First-principles data

Ti$_{5}$C$_{4}$O (space group Immm, orthorhombic), (010)-oriented surface, t$_{film}$ = 8.5 Å | r²SCAN | surface energy 1.6 J/m²
Fr$_{2}$MgF$_{4}$ (space group I4/mmm, tetragonal), (100)-oriented surface, t$_{film}$ = 10.5 Å | r²SCAN | surface energy 0.4 J/m²
Sr$_{4}$Sb$_{2}$N (space group I4/mmm, tetragonal), (100)-oriented surface, t$_{film}$ = 10.0 Å | HSE (remark: doubtful: it includes the strain energy of another functional's geometry) | surface energy 0.6 J/m²
RbBS$_{3}$ (space group P2$_{1}$/c, monoclinic), (001)-oriented surface, t$_{film}$ = 11.2 Å | MACE-MPA-0+D3(BJ) (machine-learned potential) | surface energy 0.5 J/m²
TaCoAl2 (space group P4/mmm), (110) surface, 10.0 Å film | r²SCAN | surface energy 2.2 J/m²
Zr$_{8}$N$_{3}$O$_{2}$ (space group C2/m, monoclinic), (100)-oriented surface, t$_{film}$ = 15.6 Å | r²SCAN | surface energy 1.8 J/m²
Pt$_{3}$Cu (space group R$\bar{3}$m, rhombohedral), (11$\bar{2}$0)-oriented surface, t$_{film}$ = 8.2 Å | r2SCAN+SOC (remark: doubtful: it includes the strain energy of another functional's geometry) | surface energy 2.2 J/m²
Nb5Pd4Au (space group P4/mmm), (110) surface, 3.9 Å film | GGA-PBEsol | surface energy 2.3 J/m²
TiCo$_{2}$NiSi$_{2}$ (space group Pmn2$_{1}$, orthorhombic), (100)-oriented surface, t$_{film}$ = 7.2 Å | GGA-PBEsol | surface energy 2.5 J/m²
BaZnGa (space group Pnma, orthorhombic), (010)-oriented surface, t$_{film}$ = 9.7 Å | PET-MAD-S 1.6 (machine-learned potential) | surface energy 0.5 J/m²
Ti$_{3}$MoC$_{4}$ (space group R$\bar{3}$m, rhombohedral), (11$\bar{2}$0)-oriented surface, t$_{film}$ = 6.1 Å | MACE-MPA-0 (machine-learned potential) | surface energy 3.1 J/m²
TiAuCuIn (space group F$\bar{4}$3m, cubic), (110)-oriented surface, t$_{film}$ = 4.5 Å | HSE (remark: doubtful: it includes the strain energy of another functional's geometry) | surface energy 1.2 J/m²
Co$_{4}$ZnGa$_{3}$ (space group R$\bar{3}$m, rhombohedral), (10$\bar{1}$0)-oriented surface, t$_{film}$ = 4.6 Å | GGA-PBEsol | surface energy 1.8 J/m²
CdHg$_{2}$SSe$_{2}$ (space group Cmc2$_{1}$, orthorhombic), (100)-oriented surface, t$_{film}$ = 12.8 Å | HSE | surface energy 0.1 J/m²
Pt3Au2Cu4 (space group C2/m), (100) surface, 16.0 Å film | r²SCAN | surface energy 1.7 J/m²
Fr$_{2}$PdH$_{6}$ (space group Fm$\bar{3}$m, cubic), (110)-oriented surface, t$_{film}$ = 9.6 Å | r²SCAN | surface energy 0.2 J/m²
PtPd3Cu3 (space group R-3), (10-11) surface, 11.0 Å film | SevenNet-l3i5 (machine-learned potential) | surface energy 1.5 J/m²
MgBeSn$_{2}$As$_{4}$ (space group I$\bar{4}$, tetragonal), (100)-oriented surface, t$_{film}$ = 8.7 Å | r2SCAN+D3(BJ) | surface energy 1.0 J/m²
Pr$_{2}$BiO$_{2}$ (space group I4/mmm, tetragonal), (101)-oriented surface, t$_{film}$ = 11.3 Å | MACE-MPA-0 (machine-learned potential) | surface energy 0.6 J/m²
PtCu$_{2}$Al (space group C2/m, monoclinic), (010)-oriented surface, t$_{film}$ = 4.2 Å | PET-OMat-S (machine-learned potential) | surface energy 1.8 J/m²
LaZr$_{8}$ (space group I4/mmm, tetragonal), (001)-oriented surface, t$_{film}$ = 9.0 Å | r2SCAN+SOC | surface energy 1.4 J/m²
Au5Cu4Ge (space group P4/mmm), (110) surface, 6.6 Å film | r²SCAN | surface energy 1.0 J/m²
BaSiF6 (space group R-3m), (11-20) surface, 7.2 Å film | HSEsol+SOC (remark: doubtful: it includes the strain energy of another functional's geometry) | surface energy 0.3 J/m²
SrMgAu$_{5}$ (space group I$\bar{4}$m2, tetragonal), (100)-oriented surface, t$_{film}$ = 10.7 Å | r²SCAN | surface energy 1.0 J/m²